Computed values

formula	space group	system	method	density of states N(E) averaged over approximately E_F ± 0.2 eV [states/eV per atom]
PdAu₄(0 0 1) slab	C2/m	18.0 Å film	DFT (LDA)	0.351
Lu	P63/mmc	(0001) surface, 10.9 Å film	revPBE	2.324
WAs₂(1 0 0) slab	C2/m	12.0 Å film	DFT (r2SCAN)	0.542
CoAuSi₂(0 1 0) slab	Pmn2₁	5.5 Å film	PW91	0.794